Task: estimate the DFT (PBEsol) result for C_Si at the coincidence-site-lattice interface between Si-terminated CoSi2(111) and N-terminated wurtzite AlN(000-1) (one solute atom per 1.10 nm², matched at 9:13 surface cells, rotated by 13.9°, AlN strained by 0.7% and 0.7%) (remark: not checked against measurements; an idealized interface, with no sites tried inside the AlN; may depend strongly on the coverage).
Answer: segregation energy from a substitutional site in bulk CoSi2 (negative if bound) (most stable site) -0.76 eV

Q: What does DFT (PBEsol) give for Zn replacing Si at the coincidence-lattice interface between Si-terminated CoSi2(111) and Ta-terminated TaN(0001) in the WC structure (one solute atom per 0.86 nm², matched at 7:12 surface cells, rotated by 10.9°, TaN strained by -2.2% and -2.2%) (remark: not checked against measurements; an idealized interface, with no sites tried inside the TaN)?
A: The segregation energy from a substitutional site in bulk CoSi2 (negative if bound) (most stable site) is -0.55 eV.

Q: What does DFT (PBEsol) give for substitutional C at a Si site of the coincidence interface joining Si-terminated CoSi2(111) to body-centred cubic Ta(110) (one solute atom per 1.22 nm², matched at 5:8 surface cells, rotated by 24.7°, Ta strained by 0.5% and -1.5%) (remark: not checked against measurements; an idealized interface, with no sites tried inside the Ta)?
A: The segregation energy from a substitutional site in bulk CoSi2 (negative if bound) (most stable site) is -1.96 eV.

Task: estimate the DFT (r2SCAN) result for Ru replacing Si at the coincidence-lattice interface between Si-terminated CoSi2(111) and β-Si3N4(0001) (substituting for Si 2.3 Å from the interface plane, one solute atom per 0.49 nm², matched at 4:1 surface cells, rotated by 0°, Si3N4 strained by -1.2% and -1.2%) (remark: not checked against measurements; an idealized interface, with no sites tried inside the Si3N4; depends on the coverage, as the cell is narrow).
Answer: segregation energy from a substitutional site in bulk CoSi2 (negative if bound) -0.01 eV

Q: What does RPBE give for S replacing Co at the coincident-site interface formed by Si-terminated CoSi2(111) and Ru(0001) (one solute atom per 0.86 nm², matched at 7:13 surface cells, rotated by 5.2°, Ru strained by 2% and 2%) (remark: not checked against measurements; an idealized interface, with no sites tried inside the Ru)?
A: The segregation energy from a substitutional site in bulk CoSi2 (negative if bound) (most stable site) is -0.37 eV.